DFT results

[r2SCAN+U] Li4Fe2Cr3Ti3O16 (space group P1): energy of formation = -2.51 eV per atom